Computed values

When TlPbSe2 (Cmcm) is calculated with r2SCAN with spin-orbit coupling, the E_g (r2SCAN+SOC) is 0.02 eV.

When ThCr2Si2-type SrCo2Si2 (I4/mmm) is calculated with r2SCAN meta-GGA, the D_calc is 5.26 g/cc, the formation energy with respect to competing phases is -10 meV per atom, the cohesive energy E_c is 4.57 eV atom⁻¹ and the D(E_F) is 0.32 per eV per atom.